Task: estimate the DFT (LDA) result for Y2Co3Rh (R-3m) (remark: not the ground state).
Answer: DOS near EF (about ±0.4 eV) 1.292 states/eV per atom and maximum site-projected spin moment 0.000 μB

Task: estimate the DFT (r2SCAN) result for zinc substituting for cobalt (Zn_Co) in InCoIrHf (F-43m) (substitution level 1/8).
Answer: DOS near EF (about ±0.4 eV) 0.355 states/eV per atom, spin polarisation in the vicinity of the Fermi level 42.91 %, total spin moment per cell 7.421 μB and maximum site-projected spin moment 1.428 μB

Task: estimate the N12 result for PdFe15 (Pm-3m).
Answer: DOS near EF (about ±0.4 eV) 0.960 states/eV per atom, spin polarisation in the vicinity of the Fermi level -6.27 % and maximum site-projected spin moment 2.518 μB

Q: What does hybrid DFT (HSE06) give for Ca substituting for La (next to 4 Fe and 10 Sn) in La3Fe2Sn7 (P2/m) (1 in 6)?
A: The DOS near EF (about ±0.4 eV) is 0.408 states/eV per atom, the spin polarisation in the vicinity of the Fermi level is -30.99 %, the total spin moment per cell is 9.591 μB and the maximum site-projected spin moment is 2.731 μB.

Task: estimate the HSE03 result for rhodium substituting for molybdenum (Rh_Mo) in gamma-MoC (P-6m2) (substitution level 1/18).
Answer: DOS near EF (about ±0.4 eV) 0.181 states/eV per atom

Task: estimate the DFT (LDA) result for GaFe4WV2 (Pmmm) (remark: doubtful: the run may have ended in a false, metastable or unconverged electronic or spin state).
Answer: DOS near EF (about ±0.4 eV) 1.632 states/eV per atom and maximum site-projected spin moment 0.000 μB

Q: What does AM05 give for Zr substituting for V in VSi2 (P3212) (1 in 9)?
A: The DOS near EF (about ±0.4 eV) is 0.434 states/eV per atom.

Q: What does HSE12 give for WP4 (C2/c)?
A: The DOS near EF (about ±0.4 eV) is 0.045 states/eV per atom.